First-principles data

Crystal & Symmetry & System & Theory & Remark & Sole stable charge state [e] \\
\hline
rhombohedral GeTe & - & Cd replacing Ge & hybrid DFT (HSE06) & a further charge may be stable; this method missed its lab check & 0.00 \\
alpha-SnO & P4/nmm & Pb on Sn's site & hybrid DFT (HSE06) & this method missed its lab check & 0.00 \\
alpha-Si3N4 & - & Li interstitial & DD-RSH-CAM & the carriers may be the host's own; a lower state may be missing; a further charge may be stable; this method missed its lab check & 1 \\
InAs & - & Sb replacing As & hybrid DFT (HSE06) & this method missed its lab check & 0.00 \\
zinc-blende InP & F-43m & N on P's site & DD-RSH-CAM & - & 0.00 \\
Pb2ZrTiO6 & R3m & Sn replacing Ti & hybrid DFT (HSE06) & - & 0.00 \\
zinc-blende GeSi & F-43m & C on Ge's site & hybrid DFT (HSE06) & - & 0.00 \\
In4AsP3 & P-43m & N on P's site, an ordered alloy & hybrid DFT (HSE06) & - & 0.00 \\
diamond cubic Si & Fd-3m & Mo on Si's site & DD-RSH-CAM & - & 0.00 \\
monoclinic As2Se3 & P2_1/c & Ga replacing As, site 4e (3 × Se, mean bond length 2.42 Å) & hybrid DFT (HSE06) & a further charge may be stable & 0.00 \\
2H-WS2 & P63/mmc & Mo on W's site & DD-RSH-CAM & - & 0.00 \\
zincblende BAs & - & O interstitial & r2SCAN with HSE06 band edges & a further charge may be stable; a lower state may be missing & 0.00 \\